ZnSnO3 (space group Pnma)
functional: r2SCAN
volume per atom: 11.0 A^3/atom